DFT results

TASK on r2SCAN geometries predicts that the P-4m2 phase of Si3Ge with nitrogen substituted for 1.56% of its germanium atoms (1.9×10²⁰ dopants per cm³) (ordered alloy, periodic array of neutral dopants, at the undoped r2SCAN lattice, site symmetry m, no spin-orbit coupling) (remark: not checked against measurements; another form is close in energy, and other methods may prefer it) has a shift of the valence band edge on doping (aligned at the host's cores) of -0.008 eV, a spectral weight kept by the valence band edge of 93 %, a share of the valence band edge on N of 0.4 %, a spin splitting of the valence band edge (minority minus majority) of -0.012 eV, a shift of the conduction band edge on doping (aligned at the host's cores) of -0.010 eV and a spectral weight kept by the conduction band edge of 83 %.
r2SCAN on r2SCAN+rVV10 geometries gives 2H-stacked MoTe2 (P63/mmc) in which arsenic substitutes for 1.56% of the tellurium atoms (impurity density 4.1×10²⁰ cm⁻³) (bulk layered crystal, periodic array of neutral dopants, at the undoped r2SCAN+rVV10 lattice, no spin-orbit coupling) (remark: not checked against measurements) a magnetic moment per dopant of 0.38 μB, a magnetic moment on As of 0.04 μB and a magnetic moment on As's neighbors of 0.09 μB.
r²SCAN gives In2O3 (cubic, Ia-3) with 6.25% Se occupancy of the In sublattice (1.9×10²¹ cm⁻³) (periodic array of neutral dopants, site beside 6 O, at the undoped r2SCAN lattice, site symmetry 1, no spin-orbit coupling) (remark: not checked against measurements) a computed band gap of the undoped host of 1.647 eV.
HISS gives an O vacancy holding one H in amorphous In-Si oxide (In:Si = 14:1) (Fermi level at the conduction band minimum, against ½O2 and ½H2) (remark: a learned potential made the glass; not checked against measurements) a standard deviation over sites of the formation energy (charge +1) of 0.52 eV.
transition-state theory with Eckart tunneling on ωB97M-V//ωB97X-D3(BJ) predicts that the gas-phase proton-transfer reaction InF3 + PH3 → In(PH2)F2 + HF (remark: this method missed its lab check on rates) has a log10 of the reaction probability per collision (100 °C, high-pressure limit) of -5.6, a log10 of the reaction probability per collision (200 °C, high-pressure limit) of -5.3, a log10 of the reaction probability per collision (300 °C, high-pressure limit) of -5.0 and a log10 of the reaction probability per collision (400 °C, high-pressure limit) of -4.8.
r²SCAN predicts that an O atom (bonded to 3 In and 1 Ga at 1.92 to 2.39 Å) in amorphous In-Ga-O with In:Ga = 2:1 (defect-free, quenched sample 5) (remark: such values missed their lab check; a learned potential made the glass) has a quadrupole coupling C_Q of ¹⁷O of 2.58 MHz and a field-gradient asymmetry η of 0.47.
r2SCAN with HSE06 band edges gives Ag on Al's site in luzonite Ga3AlAs4 (P-43m) (an ordered alloy, in the growth that favours it most, with chemical potentials relative to the elements of 0 eV for Ag and -1.25 eV for Al) (remark: not converged with the cell's size; not checked against measurements) a formation energy with Fermi level at valence band top (charge +1) of 1.86 eV.
ωB97M-V with measured sublimation enthalpies and rev-vdW-DF2's formation energy of the solid gives IrF6(g) + (1/2) Si3H8(g) = IrSi(s) + (1/2) SiF4(g) + 4 HF(g) (remark: this method missed its lab check) a reaction enthalpy at 298 K of -11.81 eV.
HSE06 on r2SCAN geometries gives F-43m AlP with [Zn_Al] = 1.5×10²¹ cm⁻³ (6.25% of Al sites) (periodic array of neutral dopants, at the undoped r2SCAN lattice, no spin-orbit coupling) (remark: this method missed its lab check) an optical effective mass of the holes of 0.628 m_e and a unscreened plasma energy of 1.83 eV.
r2SCAN+rVV10 gives the band of the antisymmetric deformation of CH3 bonded to N (mixed with the umbrella of CH3 bonded to N; 12 modes per cell) at the reacting site after the step Si-H* + Hf(NMe2)4 → Si-Hf(NMe2)3* + HNMe2 on 4H-SiC(0001) surface with each topmost Si atom terminated by one H (1.0 nm² cell) (remark: the product may have lower forms) a harmonic wavenumber (intensity-weighted mean) of 1475 cm-1 and a harmonic wavenumber with D in place of H of 1061 cm-1.
r2SCAN on r2SCAN+rVV10 geometries predicts that a C atom (bonded to 3 H and N; C-N 1.44 Å) of intact adsorbed Al(NMe2)3 on adsorbate-free Ir (111) facet (coverage 0.98 per nm²) has a Bader charge of C (ground state) of 0.41 e, a Bader charge of C (with the core hole, counting its charge) of -0.74 e and an adsorbate's gain of Bader electrons with the core hole (which overstates the charge transfer) of 0.45.
TASK on r2SCAN geometries predicts that F-43m SiGe with [Cd_Ge] = 1.5×10²¹ cm⁻³ (6.25% of Ge sites) (ordered alloy, periodic array of neutral dopants, at the undoped r2SCAN lattice, no spin-orbit coupling) (remark: not checked against measurements) has a number of free holes per dopant of 2.
optB88-vdW//rev-vdW-DF2 gives the dissociation step *CH3OH → *CH3 + *OH on Cl/Mo(110) with 8.9 Cl atoms per nm² already on the surface (1.12 nm² cell) (remark: the same calculation in rev-vdW-DF2 missed its lab check on clean surfaces' barriers; the layer rearranges into a higher form than its reference, and a lower one may exist) an activation barrier from the adsorbed reactant of 1.60 eV, a reverse activation barrier from the separately adsorbed products of 1.84 eV and an energy of the transition state relative to the gas-phase reactant of 1.34 eV.
rev-vdW-DF2 gives an ordered monolayer of the phosphonic acid C12H27O3P (R-PO(OH)2 → RPO3H* + ½ H2, R = dodecyl) on Cu(110) (clean surface) (3.19 molecules per nm², 2 per cell) (remark: not checked against measurements; a thicker slab binds a little more weakly) a reaction energy per molecule (from the uncoated surface and the gas, negative if favourable) of -2.69 eV and a reaction energy per area (from the uncoated surface and the gas, negative if favourable) of -8.6 eV/nm².
RPBE gives near-interfacial oxygen vacancy in the SiO2/Si(001) system (5.9 Å into the amorphous SiO2 from interface 1, total charge 0, reaction: Si-Si + a free H atom → Si• + H-Si, or a bridge of H) (remark: one path at one site in one model; the climb out of an intermediate well exceeds this barrier; more than one step, with one saddle converged; not checked against measurements) a forward barrier of 0.26 eV.
r2SCAN-D4/SMD//B3LYP-D4 predicts that aq. Br2 oxidation of In(OH)2(H2O)-AsH2 (In-As bond, InAs cluster model) (3 further explicit waters, etchant at 1 mol/L, multistep oxidation) (remark: this method missed its lab check; the change with temperature is unreliable; rough, as its top isn't a saddle; the metal has fewer neighbors than in many solids, so may react far more easily than its film; the metal may hold too few waters; ωB97M-V's barriers on metals are below measured ones) has a log10 of the Eyring rate per bond in s⁻¹ (80 °C, 1 mol/L of etchant) of 10.8.